When gaseous Co(O)H (name: hydridooxocobalt) is calculated with ωB97M-V//ωB97X-D3(BJ), the Co 3d character of the excess-electron orbital in the relaxed anion is 61 %, the Co 4s character of the excess-electron orbital in the relaxed anion is 29 %, the O 2p character of the excess-electron orbital in the relaxed anion is 9 % and the RMS radius of the excess-electron orbital in the relaxed anion is 1.2 Å.
When gaseous CoBr(CO) (name: bromo(carbonyl)cobalt) is calculated with ωB97M-V//ωB97X-D3(BJ) (remark: spin-contaminated), the Co 3d character of the excess-electron orbital in the relaxed anion is 64 %, the Co 4s character of the excess-electron orbital in the relaxed anion is 33 % and the RMS radius of the excess-electron orbital in the relaxed anion is 1.3 Å.
We ran ωB97M-V//ωB97X-D3(BJ) on gaseous CoCl2(C2H4) (name: dichloro(ethylene)cobalt) and found that its Co 3d character of the excess-electron orbital in the relaxed anion is 96 % and its RMS radius of the excess-electron orbital in the relaxed anion is 0.9 Å.
We ran ωB97M-V//ωB97X-D3(BJ) on gaseous CoCl(CO) (name: carbonylchlorocobalt) (remark: spin-contaminated) and found that its Co 3d character of the excess-electron orbital in the relaxed anion is 63 %, its Co 4s character of the excess-electron orbital in the relaxed anion is 34 % and its RMS radius of the excess-electron orbital in the relaxed anion is 1.4 Å.